Calculated properties

Q: What does DFT-r2SCAN give for Bi incorporated on the Se sublattice (Bi_Se) in a sheet of Th2S2SeH2 (1-in-4 replacement)?
A: The total magnetic moment per cell is 1 μB and the maximum site-projected spin moment is 0.401 μB.

Task: estimate the TASK result for Rh incorporated on the Zn sublattice (Rh_Zn) (site 2 of 3) in 6H-ZnS (1-in-18 replacement).
Answer: total magnetic moment per cell 2.929 μB and maximum site-projected spin moment 1.856 μB

Q: What does vdW-DF-C09 give for Bi substituting for Te (site 1 of 3) in MgTe (R3m) (1 in 21)?
A: The total magnetic moment per cell is 1 μB and the maximum site-projected spin moment is 0.542 μB.

Q: What does DFT-r2SCAN give for a neutral W monovacancy (V_W) (site 5 of 5) in W5CrN6 (P3m1) (48-atom host supercell) (remark: doubtful)?
A: The total magnetic moment per cell is 7.484 μB.

Task: estimate the HSE03 result for Ti substituting for V (site 4 of 4) in Ba8V7O22 (R-3m) (1 in 7).
Answer: total magnetic moment per cell 6 μB and maximum site-projected spin moment 1.948 μB

Q: What does PBEsol+SOC give for Bi incorporated on the Cu sublattice (Bi_Cu) in delafossite CuInO2 (R-3m) (1-in-7 replacement)?
A: The total magnetic moment per cell is 0.008 μB and the maximum site-projected spin moment is 0.001 μB.

Task: estimate the DFT-r2SCAN result for Nb substituting for Cr in ScAgH4Cr2O10 (P-1) (1 in 6).
Answer: total magnetic moment per cell 1 μB and maximum site-projected spin moment 0.459 μB

Task: estimate the SCAN+rVV10 result for a neutral Al vacancy (site 1 of 2) in Ga2Al4P3Sb3 (P-4m2) (24-atom cell) (remark: doubtful: the moment doesn't fit the electron count, so bands are partly filled on this k-mesh).
Answer: total magnetic moment per cell 0.704 μB and maximum site-projected spin moment 0.074 μB

Q: What does DFT-PBEsol give for Ca substituting for Sc (site 2 of 2) in Sc2InAlN4 (P4mm) (1 in 8) (remark: doubtful)?
A: The total magnetic moment per cell is 0.190 μB and the maximum site-projected spin moment is 0.017 μB.

Task: estimate the WC result for a neutral F vacancy in MgMnVP2O8F2 (P-1) (30-atom cell).
Answer: total magnetic moment per cell 13 μB and maximum site-projected spin moment 4.440 μB

Q: What does GAM give for Ni substituting for Cu (site 2 of 2) in CuBiO2 (P-1) (1 in 6)?
A: The total magnetic moment per cell is 1 μB and the maximum site-projected spin moment is 0.889 μB.

Q: What does DFT-r2SCAN give for a neutral I vacancy (next to 1 Ge and 2 Sr) in a sheet of SrGe2I6 (27-atom cell)?
A: The total magnetic moment per cell is 1 μB and the maximum site-projected spin moment is 0.271 μB.

Q: What does mBJ give for a neutral In vacancy (4-fold site) in In4SnO8 (C2/m) (26-atom cell)?
A: The total magnetic moment per cell is 3 μB and the maximum site-projected spin moment is 0.790 μB.

Q: What does LDA+U give for V substituting for Sb (3-fold site) in stibnite Sb2S3 (Pnma) (12.5% V)?
A: The total magnetic moment per cell is 2 μB and the maximum site-projected spin moment is 1.964 μB.

Task: estimate the DFT-PBEsol result for Sc incorporated on the Zn sublattice (Sc_Zn) in wurtzite ZnTe (1-in-18 replacement) (remark: doubtful: the moment doesn't fit the electron count, so bands are partly filled on this k-mesh).
Answer: total magnetic moment per cell 0.586 μB and maximum site-projected spin moment 0.312 μB

Task: estimate the r2SCAN+D3(BJ) result for Te substituting for Cl in Cs2TlRhCl6 (Fm-3m) (1 in 24).
Answer: total magnetic moment per cell 1 μB and maximum site-projected spin moment 0.375 μB